Task: estimate the DFT-r2SCAN result for beryllium molybdate (Pm-3n).
Answer: crystallographic density D_x 2.02 g/cm^3, energy relative to the most stable decomposition products 21 meV per atom and cohesion energy 5.82 eV per atom

Q: What does DFT-r2SCAN give for CsCeZnS3 (cesium cerium zinc sulfide) (Cmcm)?
A: The crystallographic density D_x is 4.08 g/cm^3, the energy relative to the most stable decomposition products is -9 meV per atom and the cohesion energy is 4.25 eV per atom.

Experimentally, HfSiTe (P4/nmm) has a density of 8.47 g/cm³ (calculated from lattice parameters).
Q: What does r2SCAN+D4 give for hafnium silicon telluride (I4/mmm)?
A: The crystallographic density D_x is 8.10 g/cm^3 and the total density of states (TDOS) at E_F is 0.11 per eV per atom.

Q: What does DFT-r2SCAN give for Li2CuSiS4 (Pmn2_1)?
A: The crystallographic density D_x is 2.55 g/cm^3, the energy relative to the most stable decomposition products is 69 meV per atom and the cohesion energy is 3.86 eV per atom.

Task: estimate the DFT-r2SCAN result for ordered ZrGe0.5Si0.5Se (P2_1/m).
Answer: crystallographic density D_x 6.43 g/cm^3, energy relative to the most stable decomposition products 1 meV per atom, cohesion energy 5.35 eV per atom and total density of states (TDOS) at E_F 0.10 per eV per atom

In experiments on BaCN2 (orthorhombic, Pn21a or Pnma), the density is 3.11 g/cm³ (single crystal, X-ray density, X-ray diffraction).
Task: estimate the r2SCAN+rVV10 result for barium cyanamide (I4/mcm).
Answer: crystallographic density D_x 4.59 g/cm^3, energy relative to the most stable decomposition products -424 meV per atom and cohesion energy 5.87 eV per atom

Task: estimate the r2SCAN+rVV10 result for LiLaC (lithium lanthanum carbide) (P4/mmm).
Answer: crystallographic density D_x 4.35 g/cm^3, energy relative to the most stable decomposition products 384 meV per atom, cohesion energy 4.33 eV per atom and total density of states (TDOS) at E_F 0.69 per eV per atom

Task: estimate the DFT-r2SCAN result for Na2ReO4 (sodium rhenium oxide) (Fd-3m).
Answer: crystallographic density D_x 5.25 g/cm^3, energy relative to the most stable decomposition products 78 meV per atom, cohesion energy 4.86 eV per atom and total density of states (TDOS) at E_F 0.55 per eV per atom